| Formula | Case | Functional | Remark | Result |
|---|---|---|---|---|
| V_As with H added near the fully strained In0.5Ga0.5As/InP(001) interface | 0.8 Å into the In0.5Ga0.5As from interface 1 | HISS | one site in one model; a metastable level in HSE06; the same calculation in HSE06 missed its lab check | ε(+1/0) − E_VBM, In0.5Ga0.5As 0.04 eV |
| V_Ga near the Al2O3/In0.5Ga0.5As(110) interface | 9.1 Å into the In0.5Ga0.5As from interface 2, the lower (110) face of In0.5Ga0.5As against Al2O3, at a site bonded to 4 As | TASK | one site in one model; one charge is only metastable; the defect moves or rebonds away from this site; the same calculation in HSE06 missed its lab check | ε(+3/+2) − E_VBM, In0.5Ga0.5As -0.15 eV; ε(+3/+1) − E_VBM, In0.5Ga0.5As -0.55 eV; ε(+2/+1) − E_VBM, In0.5Ga0.5As -0.96 eV |